Simulation summary

1. Zr$_{2}$O(PO$_{4}$)$_{2}$ (100) surface in Cmce: r2SCAN surface energy 0.6 J/m2
2. Mn-Fe-Co compound MnFe$_{6}$Co$_{5}$ in Cmmm, (111) surface: r2SCAN surface energy 2.8 J/m2
3. CsCl-type CaPd (110) surface: r²SCAN+rVV10 surface energy 0.9 J/m2
4. Mo-Ir compound MoIr$_{5}$ in Cmmm, (111) surface: r2SCAN surface energy 3.1 J/m2
5. Y-Ni-Ga compound Y$_{3}$Ni$_{2}$Ga$_{9}$ in Immm, (011) surface, spin-unpolarized: r2SCAN surface energy 1.2 J/m2
6. Cu6Sn5 in C2/c, (112) surface: r2SCAN surface energy 0.8 J/m2
7. Ce-Ni-Ru compound Ce$_{2}$NiRu in P2$_{1}$/c, (11-1) surface, spin-unpolarized: r2SCAN surface energy 1.1 J/m2
8. tetragonal Mo$_{2}$N (105) surface: r²SCAN+rVV10 surface energy 2.8 J/m2
9. Sr9Ca17PbO27 in R3m, (10-14) surface: r2SCAN surface energy 1.1 J/m2
10. Sc-Mo-Al compound ScMo$_{2}$Al$_{4}$ in I4/mmm, (110) surface: r2SCAN surface energy 1.9 J/m2
11. Mg8Hg3ReS12 in P1, (101)-oriented surface: r2SCAN (remark: may be polar) surface energy 0.5 J/m2
12. Mg2MnNb2O8 in C2/c, (311) surface: r²SCAN+U surface energy 1.1 J/m2
13. silver zinc fluoride AgZn$_{2}$F$_{5}$ in Cmcm, (021) surface: r²SCAN+rVV10 surface energy 0.6 J/m2
14. zinc-blende MgS (110) surface: r2SCAN surface energy 0.7 J/m2
15. lithium manganese nitride Li$_{2}$MnN$_{2}$ in Ibam, (110) surface: r2SCAN surface energy 0.8 J/m2
16. lithium ruthenium oxide Li$_{2}$RuO$_{3}$ in C2/m, (131) surface: r2SCAN surface energy 1.0 J/m2
17. strontium molybdenum oxide Sr$_{2}$MoO$_{4}$ in Cmce, (010) surface: r²SCAN+U surface energy 1.0 J/m2
18. AgCd2AlTe4 in I-42m, (101) surface: r²SCAN+rVV10 surface energy 0.4 J/m2
19. Y2AgGa in Fm-3m, (331) surface: r2SCAN surface energy 1.2 J/m2
20. Pa-Ag compound PaAg$_{2}$ in P6/mmm, (10-11) surface: r²SCAN+rVV10 surface energy 1.7 J/m2
21. zirconium tantalum nitride Zr$_{3}$TaN$_{2}$ in Cmcm, (100) surface: r2SCAN surface energy 2.3 J/m2
22. yttrium manganese iron oxide Y$_{2}$MnFeO$_{6}$ in P2$_{1}$/c, (010) surface: r2SCAN surface energy 1.2 J/m2
23. rubidium tin telluride RbSnTe$_{3}$ in P-1, (010) surface: r²SCAN+rVV10 surface energy 0.2 J/m2
24. hafnium aluminum silicide Hf$_{2}$AlSi$_{2}$ in Immm, (112) surface: r2SCAN surface energy 1.5 J/m2